DFT results

| crystal | symmetry | case | functional | result |
|---|---|---|---|---|
| Ta3ZnC2 | P63/mmc | Zr substituting for Ta (6-fold site), 1 in 24 | DFT-r2SCAN | ΔE_sub -0.59 eV |
| Y₂Rh₂In | Immm, orthorhombic | - | r2SCAN+D3(BJ) | density of states within about 0.2 eV of the Fermi energy 0.573 states/eV per atom |